## FeAsS (P21/c), -3% biaxial strain in the (100) plane
DFT (LDA) results
longest As bond length in the first coordination shell: 2.364 Å
strain perpendicular to the (100) plane: 1.184 %